DFT results

With HSE06 on r2SCAN geometries, we obtain for an O atom (bonded to 2 In and 2 Zn; 3.23 Å from the defect) at an O vacancy (charge 0; the missing O was bonded to 1 In, 2 Ga and 1 Zn; nearest metals Ga at 1.5 Å, Zn at 1.7 Å, Ga at 2.4 Å, In at 2.5 Å and In at 3.5 Å) in a-InGaZnO4 model prepared by cooling at 270 K/ps (remark: such values missed their lab check; a learned potential made the glass; the sign means little, as η is near 1) a ¹⁷O quadrupole coupling C_Q (eQV_zz/h) of -2.30 MHz.